Calculated properties

formula; method; remark; result
P-6m2 WC(11-20) on Pm-3m YbHg(111); r2SCAN+rVV10; -; "interface separation energy 2.52 J/m^2; shortest interatomic distance across the interface 2.28 Å; work function difference (WC minus YbHg) 1.98 eV"
LiBr(100) (Fm-3m)/K2PaF7(11-1) (C2/c) interface; r2SCAN+rVV10; -; "interface separation energy 0.257 J/m^2; shortest interatomic distance across the interface 1.85 Å; interface dipole potential step ΔV 0.675 eV"
R-3c AlF3(01-12) on Fm-3m RbBr(100); r2SCAN+rVV10; -; "interface separation energy 0.340 J/m^2; shortest interatomic distance across the interface 2.58 Å; interface dipole potential step ΔV 1.45 eV"
TiO2(101) (I4_1/amd)/MoO3(100) (Pnma) interface, fit 2; r2SCAN+rVV10; -; "interface separation energy 0.319 J/m^2; shortest interatomic distance across the interface 2.39 Å; interface dipole potential step ΔV 0.635 eV"
VTc(110) (Pm-3m)/HfO2(100) (P4_2/nmc) interface; r2SCAN+rVV10; this method failed a lab check: work of separation; interface separation energy 2.01 J/m^2
CaO(100) (Fm-3m)/CrSBr(001) (Pmmn) interface; r2SCAN+rVV10; -; "interface separation energy 0.292 J/m^2; shortest interatomic distance across the interface 3.27 Å; interface dipole potential step ΔV -1.05 eV"
NaBr(100) (Fm-3m)/Al4CO4(010) (Cmc2_1) interface; r2SCAN+rVV10; -; "interface separation energy 0.454 J/m^2; shortest interatomic distance across the interface 2.25 Å; interface dipole potential step ΔV -1.80 eV"
LiH(100) (Fm-3m)/BaTiO3(100) (Amm2) interface; r2SCAN+rVV10; -; "interface separation energy 1.54 J/m^2; shortest interatomic distance across the interface 1.95 Å; interface dipole potential step ΔV -0.416 eV"
PbSb2O6(10-11) (P-31m)/SrSb2O6(10-11) (P-31m) interface; r2SCAN+rVV10; -; "interface separation energy 2.13 J/m^2; shortest interatomic distance across the interface 2.00 Å; interface dipole potential step ΔV 0.231 eV"
Fm-3m Cu(111) on Pm-3m MgAu(110), fit 2; r2SCAN+rVV10; -; "interface separation energy 2.49 J/m^2; shortest interatomic distance across the interface 2.50 Å; work function difference (Cu minus MgAu) 0.740 eV"
CaHCl(001) (P4/nmm)/SrTiO3(100) (Pm-3m) interface; r2SCAN+rVV10; -; "interface separation energy 0.630 J/m^2; shortest interatomic distance across the interface 2.66 Å; interface dipole potential step ΔV -0.713 eV"
Mo2C(010) (Pbcn)/TiO2(110) (P4_2/mnm) interface, fit 2; r2SCAN+rVV10; this method failed a lab check: work of separation; interface separation energy 2.05 J/m^2
TaN(10-11) (P-62m)/BN(100) (F-43m) interface, fit 2; r2SCAN+rVV10; this method failed a lab check: work of separation; interface separation energy 4.47 J/m^2
TiAl(001) (P4/mmm)/Zr3Te(110) (I-4) interface, fit 3; r2SCAN+rVV10; -; "interface separation energy 3.92 J/m^2; shortest interatomic distance across the interface 2.49 Å; work function difference (TiAl minus Zr3Te) 1.05 eV"
MgWO4(010) (P2/c)/NiWO4(010) (P2/c) interface; r2SCAN+rVV10; -; "interface separation energy 1.39 J/m^2; shortest interatomic distance across the interface 2.21 Å; interface dipole potential step ΔV -0.453 eV"
Ru(0001) (P6_3/mmc)/HfO2(101) (P4_2/nmc) interface; r2SCAN+rVV10; this method failed a lab check: work of separation; interface separation energy 1.59 J/m^2